First-principles data

## Mg$_{3}$ZrCu$_{8}$ (space group P3m1, No. 156), Zn atom occupying a Cu lattice site (Zn$_\text{Cu}$) (site 1 of 4), 1 in 24
HSE06 results
substitution energy E$_{sub}$: -0.2 eV

## LaFeSn$_{3}$ (space group I4mm, No. 107), Co atom occupying a Fe lattice site (Co$_\text{Fe}$), 1 in 5
LDA results
remark: doubtful: it includes the strain energy of another functional's geometry
substitution energy E$_{sub}$: -0.4 eV

## YScSb$_{2}$ (space group R$\bar{3}$m, No. 166), Sn atom occupying a Sb lattice site (Sn$_\text{Sb}$), 1 in 14
PET-OMat-S (machine-learned potential) results
substitution energy E$_{sub}$: 1.2 eV

## HfW$_{3}$N$_{2}$ (space group P4mm, No. 99), F atom occupying a N lattice site (F$_\text{N}$) (next to 4 Hf and 2 W), 1 in 8
mBEEF results
remark: doubtful: it includes the strain energy of another functional's geometry
substitution energy E$_{sub}$: 0.9 eV